DFT results

Calculations on TaNiRh in P6<sub>3</sub>/mmc, No. 194 with DFT-r2SCAN yield an imaginary part of the interband dielectric function at 0.5 eV of 72, an imaginary part of the interband dielectric function at 0.75 eV of 57, an imaginary part of the interband dielectric function at 1 eV of 40, an imaginary part of the interband dielectric function at 1.25 eV of 38, an imaginary part of the interband dielectric function at 1.5 eV of 27 and an imaginary part of the interband dielectric function at 2 eV of 16.

With DFT-r2SCAN, we obtain for Sc<sub>4</sub>Rh<sub>2</sub>PdSn in R-3m, No. 166 an imaginary part of the interband dielectric function at 3 eV of 11 and an imaginary part of the interband dielectric function at 5 eV of 12.

Calculations on EuPdCd in Pnma, No. 62 with DFT-r2SCAN yield an imaginary part of the interband dielectric function at 3 eV of 9.1 and an imaginary part of the interband dielectric function at 5 eV of 4.1.

With DFT-r2SCAN, we obtain for YRh<sub>3</sub>Ge<sub>2</sub> in P6/mmm, No. 191 an imaginary part of the interband dielectric function at 3 eV of 12 and an imaginary part of the interband dielectric function at 5 eV of 6.4.

With DFT-r2SCAN, we obtain for Sc<sub>3</sub>Pt<sub>2</sub>Au in P4/mmm, No. 123 an imaginary part of the interband dielectric function at 3 eV of 3.6 and an imaginary part of the interband dielectric function at 5 eV of 16.

With DFT-r2SCAN, we obtain for HfNiRhIn in F-43m, No. 216 an imaginary part of the interband dielectric function at 3 eV of 12 and an imaginary part of the interband dielectric function at 5 eV of 11.

With DFT-r2SCAN, we obtain for Y<sub>5</sub>Ni<sub>2</sub>Au<sub>2</sub> in Cmce, No. 64 an imaginary part of the interband dielectric function at 0.5 eV of 89, an imaginary part of the interband dielectric function at 0.75 eV of 54, an imaginary part of the interband dielectric function at 1 eV of 36, an imaginary part of the interband dielectric function at 1.25 eV of 26, an imaginary part of the interband dielectric function at 1.5 eV of 21 and an imaginary part of the interband dielectric function at 2 eV of 16.

Calculations on ScMgPd<sub>14</sub> in P4/mmm, No. 123 with DFT-r2SCAN yield an imaginary part of the interband dielectric function at 0.5 eV of 86, an imaginary part of the interband dielectric function at 0.75 eV of 61, an imaginary part of the interband dielectric function at 1 eV of 50, an imaginary part of the interband dielectric function at 1.25 eV of 38, an imaginary part of the interband dielectric function at 1.5 eV of 26 and an imaginary part of the interband dielectric function at 2 eV of 20.

With DFT-r2SCAN, we obtain for SrAg<sub>2</sub>SnSi in I4mm, No. 107 an imaginary part of the interband dielectric function at 0.5 eV of 27, an imaginary part of the interband dielectric function at 0.75 eV of 20, an imaginary part of the interband dielectric function at 1 eV of 14, an imaginary part of the interband dielectric function at 1.25 eV of 11, an imaginary part of the interband dielectric function at 1.5 eV of 8.8 and an imaginary part of the interband dielectric function at 2 eV of 8.9.

With DFT-r2SCAN, we obtain for CaP3 in C2/m an imaginary part of the interband dielectric function at 3 eV of 11 and an imaginary part of the interband dielectric function at 5 eV of 13.

With DFT-r2SCAN, we obtain for Ba<sub>2</sub>LaZn<sub>6</sub> in P6/mmm, No. 191 an imaginary part of the interband dielectric function at 3 eV of 6.1 and an imaginary part of the interband dielectric function at 5 eV of 4.7.

With DFT-r2SCAN, we obtain for BaPd<sub>2</sub>GaSn in P4/nmm, No. 129 an imaginary part of the interband dielectric function at 0.5 eV of 86, an imaginary part of the interband dielectric function at 0.75 eV of 51, an imaginary part of the interband dielectric function at 1 eV of 32, an imaginary part of the interband dielectric function at 1.25 eV of 21, an imaginary part of the interband dielectric function at 1.5 eV of 18 and an imaginary part of the interband dielectric function at 2 eV of 11.